Calculated properties

Calculations on an N atom (in C2H6N; bonded to 2 C, and to Hf of the surface) of the adsorbed product of the step ZrCp(NMe2)3 → Zr(C5H5)(NMe2)2* + NMe2* on clean monoclinic HfO$_{2}$($\bar{1}$11) slab (adsorbate coverage of 0.76 per nm²) with r²SCAN+rVV10 (remark: the product may have lower forms) yield a bonded N–C distance of 1.44 angstrom, a N(adsorbate)-Hf(surface) bond distance of 2.09 angstrom and a vertical distance above the highest heavy atom of the adsorbate-free surface of 1.2 angstrom.